First-principles data

formula & symmetry & method & result \\
\hline
BiYbBa2Na3Sb2 & Amm2 & r²SCAN+rVV10 & electrons per atom (filled shells, Ba 5p) 6.0; band centre from the valence band top (filled shells, Ba 5p) -14.54 eV; electrons per atom (filled shells, Yb 5d) 1.5; electrons per atom (filled shells, Yb 4f) 13.9; band centre from the valence band top (filled shells, Yb 4f) -0.05 eV; electrons per atom (filled shells, Bi 6s) 1.7 \\
Ga2CoNa2O6 & C2/m & r²SCAN+U & electrons per atom (filled shells, O 2p) 5.0; band centre from the valence band top (filled shells, O 2p) -2.25 eV \\
In5Pd6Mg & Cmmm & DFT-r2SCAN & electrons per atom (filled shells, Pd 4d) 9.4; band centre from the Fermi level (filled shells, Pd 4d) -3.29 eV; electrons per atom (filled shells, In 5s) 1.0; band centre from the Fermi level (filled shells, In 5s) -6.69 eV; electrons per atom (filled shells, In 5p) 2.2; band centre from the Fermi level (filled shells, In 5p) -3.73 eV \\
NiCdTl2F6 & Fm-3m & r²SCAN+U & electrons per atom (filled shells, Tl 6s) 1.9; band centre from the valence band top (filled shells, Tl 6s) -2.00 eV; electrons per atom (filled shells, Tl 6p) 0.5; band centre from the valence band top (filled shells, Tl 6p) -3.08 eV; electrons per atom (filled shells, Cd 4d) 9.9; band centre from the valence band top (filled shells, Cd 4d) -5.92 eV \\
InRu2Zr3 & P4/mmm & DFT-r2SCAN & electrons per atom (filled shells, Zr 4d) 3.0; band centre from the Fermi level (filled shells, Zr 4d) -2.45 eV; electrons per atom (filled shells, Ru 4d) 7.3; band centre from the Fermi level (filled shells, Ru 4d) -2.73 eV; electrons per atom (filled shells, In 5s) 1.1; band centre from the Fermi level (filled shells, In 5s) -6.13 eV \\
ZnPt4Ba2Sb3 & P-4m2 & DFT-r2SCAN & electrons per atom (filled shells, Ba 5p) 6.0; band centre from the Fermi level (filled shells, Ba 5p) -13.47 eV; electrons per atom (filled shells, Pt 5d) 9.2; band centre from the Fermi level (filled shells, Pt 5d) -3.32 eV; electrons per atom (filled shells, Zn 3d) 10; band centre from the Fermi level (filled shells, Zn 3d) -7.40 eV \\
HfSrO3 & Imma & DFT-r2SCAN & electrons per atom (filled shells, Hf 5d) 1.8; band centre from the valence band top (filled shells, Hf 5d) -2.72 eV; electrons per atom (filled shells, O 2p) 5.1; band centre from the valence band top (filled shells, O 2p) -1.67 eV \\
C16H18ClNO3 & P2_1 & r²SCAN+rVV10 & electrons per atom (filled shells, C 2p) 2.8; band centre from the valence band top (filled shells, C 2p) -4.37 eV; electrons per atom (filled shells, H 1s) 0.6; band centre from the valence band top (filled shells, H 1s) -5.46 eV; electrons per atom (filled shells, O 2p) 4.8; band centre from the valence band top (filled shells, O 2p) -2.92 eV \\
Sc2RaSi3O10 & P2_1/m & DFT-r2SCAN & electrons per atom (filled shells, Sc 3d) 1.1; band centre from the valence band top (filled shells, Sc 3d) -2.72 eV; electrons per atom (filled shells, Si 3p) 0.9; band centre from the valence band top (filled shells, Si 3p) -4.12 eV; electrons per atom (filled shells, O 2p) 5.1; band centre from the valence band top (filled shells, O 2p) -2.38 eV \\
C14H8N2O4 & Pc & r²SCAN+rVV10 & electrons per atom (filled shells, N 2p) 3.6; band centre from the valence band top (filled shells, N 2p) -4.71 eV \\
Ca4Cu & C2/m & DFT-r2SCAN & electrons per atom (filled shells, Cu 3d) 9.9; band centre from the Fermi level (filled shells, Cu 3d) -2.96 eV \\
AuGe5Se4 & I4/mmm & DFT-r2SCAN & electrons per atom (filled shells, Au 5d) 9.6; band centre from the Fermi level (filled shells, Au 5d) -4.93 eV; electrons per atom (filled shells, Ge 4s) 1.8; band centre from the Fermi level (filled shells, Ge 4s) -7.66 eV; electrons per atom (filled shells, Ge 4p) 2.1; electrons per atom (filled shells, Se 4p) 4.3 \\
Fe2AgBa3O9 & P-3m1 & r²SCAN+U & electrons per atom (filled shells, O 2p) 5.1; band centre from the Fermi level (filled shells, O 2p) -2.03 eV \\
NaCoCO7P & P2_1 & r²SCAN+U & electrons per atom (filled shells, Co 3d) 6.9; band centre from the valence band top (filled shells, Co 3d) -3.43 eV; electrons per atom (filled shells, C 2p) 1.4; band centre from the valence band top (filled shells, C 2p) -5.39 eV; electrons per atom (filled shells, P 3p) 1.0; band centre from the valence band top (filled shells, P 3p) -5.14 eV \\
Bi2ScSr2 & Ibam & r²SCAN+rVV10 & electrons per atom (filled shells, Sc 3d) 1.9; band centre from the valence band top (filled shells, Sc 3d) -1.48 eV; electrons per atom (filled shells, Bi 6s) 1.8; band centre from the valence band top (filled shells, Bi 6s) -10.93 eV; electrons per atom (filled shells, Bi 6p) 4.6; band centre from the valence band top (filled shells, Bi 6p) -2.35 eV \\
C16H14N2O4 & P-1 & r²SCAN+rVV10 & electrons per atom (filled shells, C 2p) 2.7; band centre from the valence band top (filled shells, C 2p) -4.70 eV; electrons per atom (filled shells, H 1s) 0.7; band centre from the valence band top (filled shells, H 1s) -5.69 eV; electrons per atom (filled shells, O 2p) 4.7; band centre from the valence band top (filled shells, O 2p) -3.19 eV \\
Ga2FeMg6 & P-62m & DFT-r2SCAN & electrons per atom (filled shells, Fe 3d) 6.9; band centre from the Fermi level (filled shells, Fe 3d) -2.51 eV; electrons per atom (filled shells, Ga 4s) 1.6; band centre from the Fermi level (filled shells, Ga 4s) -6.08 eV; electrons per atom (filled shells, Ga 4p) 3.3; band centre from the Fermi level (filled shells, Ga 4p) -2.67 eV \\
C10H16N2S2 & C2/c & r²SCAN+rVV10 & electrons per atom (filled shells, S 3p) 4.4; band centre from the valence band top (filled shells, S 3p) -1.27 eV \\
Y2AsSe & I4_1/amd & DFT-r2SCAN & electrons per atom (filled shells, Y 4d) 2.1; electrons per atom (filled shells, As 4s) 1.5; band centre from the Fermi level (filled shells, As 4s) -11.51 eV; electrons per atom (filled shells, As 4p) 4.0; band centre from the Fermi level (filled shells, As 4p) -3.37 eV; electrons per atom (filled shells, Se 4p) 4.6 \\
Al2SrTeO6 & C2/c & DFT-r2SCAN & electrons per atom (filled shells, O 2p) 5.2; band centre from the valence band top (filled shells, O 2p) -2.77 eV \\
Cu2VNbSi4 & P4mm & DFT-r2SCAN & electrons per atom (filled shells, Si 3p) 2.9; band centre from the Fermi level (filled shells, Si 3p) -4.40 eV \\
CaCuAgIn & F-43m & DFT-r2SCAN & electrons per atom (filled shells, In 5p) 3.1; band centre from the Fermi level (filled shells, In 5p) -2.23 eV \\
Mg2ZrRh4Sn & P4/mmm & DFT-r2SCAN & electrons per atom (filled shells, Sn 5p) 3.0; band centre from the Fermi level (filled shells, Sn 5p) -4.26 eV \\
TlAgSe & Pnma & DFT-r2SCAN & electrons per atom (filled shells, Tl 6s) 1.8; band centre from the valence band top (filled shells, Tl 6s) -4.99 eV; electrons per atom (filled shells, Tl 6p) 1.2; electrons per atom (filled shells, Ag 4d) 9.8; band centre from the valence band top (filled shells, Ag 4d) -3.78 eV; electrons per atom (filled shells, Se 4p) 4.7 \\